Simulation summary

[optB88-vdW on rev-vdW-DF2 geometries] bare Ir(111), ordered monolayer of the alkyne C8H6 (R-C≡CH → RCC* + ½ H2, R = phenyl), 3.93 molecules per nm², 2 per cell (remark: this kind of calculation missed its lab check; such changes were mostly too negative; noisy by about 0.05 eV): coating-induced work function change = -2.27 eV
[BEEF-vdW on rev-vdW-DF2 geometries] alpha-phase Al2O3 with a clean exposed (1-102) plane, ordered monolayer of the carboxylic acid C9H18O2 (R-COOH → RCOO* + H*, R = octyl, H* on a surface anion), grafting density 2.74 molecules/nm², 2 per simulation cell (remark: this kind of calculation missed its lab check; such changes were mostly too negative): ΔΦ (vacuum level shift, no band bending) = -0.93 eV
[optB88-vdW on rev-vdW-DF2 geometries] bare Ru(0001) substrate, ordered monolayer of C6H6O (R-OH → RO* + ½ H2, R = phenyl), grafting density 3.97 molecules/nm², 2 per simulation cell (remark: this kind of calculation missed its lab check; such changes were mostly too negative; noisy by about 0.05 eV; a ring has leant over, and binds through its carbons): coating-induced work function change = -0.96 eV
[BEEF-vdW on rev-vdW-DF2 geometries] bare Re(0001), ordered monolayer of the phosphonic acid C4H11O3P (R-PO(OH)2 → RPO3H* + ½ H2, R = butyl), 3.81 molecules per nm², 1 per cell (remark: this kind of calculation missed its lab check; such changes were mostly too negative): coating-induced work function change = -2.37 eV
[rev-vdW-DF2] unfunctionalized NiAl(110), ordered monolayer of the phosphonic acid C18H39O3P (R-PO(OH)2 → RPO3H* + ½ H2, R = octadecyl), grafting density 3.46 molecules/nm², 2 per simulation cell (remark: this kind of calculation missed its lab check; such changes were mostly too negative): coating-induced work function change = -1.73 eV
[optB88-vdW on rev-vdW-DF2 geometries] theta-TaN(0001) terminated by Ta, ordered monolayer of the carboxylic acid C19H38O2 (R-COOH → RCOO* + ½ H2, R = octadecyl), grafting density 3.84 molecules/nm², 2 per simulation cell (remark: this kind of calculation missed its lab check; such changes were mostly too negative; noisy by about 0.05 eV; a carboxylate has bent over, and binds through its carbon too; a packing with broken molecules is lower, so the layer may not last): coating-induced work function change = -2.29 eV
[r2SCAN+rVV10 on rev-vdW-DF2 geometries] (001) face of bare monoclinic ZrO2, ordered monolayer of the carboxylic acid C11H5F17O2 (R-COOH → RCOO* + H*, R = 1H,1H,2H,2H-perfluorodecyl, H* on a surface anion), grafting density 1.86 molecules/nm², 1 per simulation cell (remark: this kind of calculation missed its lab check; such changes were mostly too negative; the surface may rebuild to a lower form; includes a rearrangement of the surface): ΔΦ (vacuum level shift, no band bending) = -0.48 eV
[rev-vdW-DF2] bare WC(0001), ending in W, ordered monolayer of the phosphonic acid C4H11O3P (R-PO(OH)2 → RPO3H* + ½ H2, R = butyl), grafting density 3.42 molecules/nm², 1 per simulation cell (remark: this kind of calculation missed its lab check; such changes were mostly too negative): coating-induced work function change = -2.58 eV
[r2SCAN+rVV10 on rev-vdW-DF2 geometries] bare Pt(111), ordered monolayer of the sulfonic acid C10H5F17O3S (R-SO3H → RSO3* + ½ H2, R = 1H,1H,2H,2H-perfluorodecyl), 3 molecules per nm², 1 per cell (remark: this kind of calculation missed its lab check; such changes were mostly too negative): coating-induced work function change = -0.18 eV
[r2SCAN+rVV10 on rev-vdW-DF2 geometries] hydroxylated wurtzite ZnO(0001), with 5.6 bridging OH per nm², ordered monolayer of the silanetriol C6H8O3Si (O-H* + R-Si(OH)3 → O-Si(OH)2R* + H2O, R = phenyl), grafting density 3.7 molecules/nm², 2 per simulation cell (remark: this kind of calculation missed its lab check; the polar slab has an unscreened field; such changes were mostly too negative; the silanes aren't cross-linked; protons moved, so the layer isn't quite the equation's product; includes a rearrangement of the surface): ΔΦ (vacuum level shift, no band bending) = 1.46 eV
[optB88-vdW on rev-vdW-DF2 geometries] bare rutile TiO2(110), ordered monolayer of the carboxylic acid C12H22O2 (R-COOH → RCOO* + H*, R = undec-10-enyl, H* on a surface anion), 2.61 molecules per nm², 1 per cell (remark: this kind of calculation missed its lab check; sensitive to the slab's thickness; such changes were mostly too negative): ΔΦ (vacuum level shift, no band bending) = -1.40 eV
[r2SCAN+rVV10 on rev-vdW-DF2 geometries] bare TiN(100), ordered monolayer of the carboxylic acid C12H24O3 (R-COOH → RCOO* + ½ H2, R = 11-hydroxyundecyl), 3.2 molecules per nm², 2 per cell (remark: this kind of calculation missed its lab check; such changes were mostly too negative): coating-induced work function change = 0.03 eV
[optB88-vdW on rev-vdW-DF2 geometries] bare rutile GeO2(110), ordered monolayer of the sulfonic acid C12H26O3S (R-SO3H → RSO3* + H*, R = dodecyl, H* on a surface anion), 3.74 molecules per nm², 2 per cell (remark: this kind of calculation missed its lab check; sensitive to the slab's thickness; such changes were mostly too negative): ΔΦ (vacuum level shift, no band bending) = -1.97 eV
[r2SCAN+rVV10 on rev-vdW-DF2 geometries] bare Rh(111), ordered monolayer of the carboxylic acid C13H23F3O2 (R-COOH → RCOO* + ½ H2, R = 12,12,12-trifluorododecyl), 3.22 molecules per nm², 1 per cell (remark: this kind of calculation missed its lab check; such changes were mostly too negative): coating-induced work function change = -0.73 eV
[BEEF-vdW on rev-vdW-DF2 geometries] bare CoSi2(111), ending in a Si-Co-Si trilayer, ordered monolayer of the amine C18H39N (R-NH2 → RNH2*, R = octadecyl), grafting density 3.28 molecules/nm², 2 per simulation cell (remark: this kind of calculation missed its lab check; such changes were mostly too negative): coating-induced work function change = -2.79 eV
[rev-vdW-DF2] bare RuO2(110), ordered monolayer of the carboxylic acid C5H10O2 (R-COOH → RCOO* + H*, R = butyl, H* on a surface anion), 2.55 molecules per nm², 1 per cell (remark: this kind of calculation missed its lab check; r2SCAN+rVV10's magnetism here may be an artefact; such changes were mostly too negative; without spin, though the layer may be magnetic): coating-induced work function change = -0.99 eV
[BEEF-vdW on rev-vdW-DF2 geometries] bare Al(111) substrate, ordered monolayer of the sulfonic acid C18H38O3S (R-SO3H → RSO3* + ½ H2, R = octadecyl), grafting density 3.63 molecules/nm², 1 per simulation cell (remark: this kind of calculation missed its lab check; such changes were mostly too negative; a thicker slab binds a little more weakly): coating-induced work function change = -0.20 eV
[optB88-vdW on rev-vdW-DF2 geometries] bare Pd(111), ordered monolayer of the amine C10H6F17N (R-NH2 → RNH2*, R = 1H,1H,2H,2H-perfluorodecyl), 3.81 molecules per nm², 1 per cell (remark: this kind of calculation missed its lab check; r2SCAN+rVV10's magnetism here may be an artefact; such changes were mostly too negative; noisy by about 0.05 eV): coating-induced work function change = -1.65 eV
[BEEF-vdW on rev-vdW-DF2 geometries] bare Co(0001) substrate, ordered monolayer of the phosphonic acid C12H24F3O3P (R-PO(OH)2 → RPO3H* + ½ H2, R = 12,12,12-trifluorododecyl), grafting density 3.17 molecules/nm², 1 per simulation cell (remark: this kind of calculation missed its lab check; such changes were mostly too negative): coating-induced work function change = -0.10 eV
[BEEF-vdW on rev-vdW-DF2 geometries] bare Ta(110), ordered monolayer of the sulfonic acid C12H26O3S (R-SO3H → RSO3* + ½ H2, R = dodecyl), 5.21 molecules per nm², 2 per cell (remark: this kind of calculation missed its lab check; such changes were mostly too negative; its size may be too small, as electrons may leak into the layer): coating-induced work function change = -3.03 eV
[r2SCAN+rVV10 on rev-vdW-DF2 geometries] unfunctionalized AlN(10-10), ordered monolayer of the thiol C11H24S (R-SH → RS* + H*, R = undecyl, H* on a surface anion), grafting density 4.32 molecules/nm², 2 per simulation cell (remark: this kind of calculation missed its lab check; such changes were mostly too negative): ΔΦ (vacuum level shift, no band bending) = -0.42 eV
[BEEF-vdW on rev-vdW-DF2 geometries] bare tetragonal SrTiO3(001), TiO2-ended, ordered monolayer of the sulfonic acid C8H18O3S (R-SO3H → RSO3* + H*, R = octyl, H* on a surface anion), grafting density 4.95 molecules/nm², 3 per simulation cell (remark: this kind of calculation missed its lab check; such changes were mostly too negative): ΔΦ (vacuum level shift, no band bending) = -0.25 eV
[BEEF-vdW on rev-vdW-DF2 geometries] bare RuAl(110), ordered monolayer of the alcohol C10H5F17O (R-OH → RO* + ½ H2, R = 1H,1H,2H,2H-perfluorodecyl), 2.66 molecules per nm², 1 per cell (remark: this kind of calculation missed its lab check; r2SCAN+rVV10's magnetism here may be an artefact; such changes were mostly too negative): coating-induced work function change = 0.34 eV
[optB88-vdW on rev-vdW-DF2 geometries] unfunctionalized MgO(100), ordered monolayer of the amine C6H7N (R-NH2 → RNH2*, R = phenyl), grafting density 3.79 molecules/nm², 2 per simulation cell (remark: this kind of calculation missed its lab check; such changes were mostly too negative): ΔΦ (vacuum level shift, no band bending) = -0.56 eV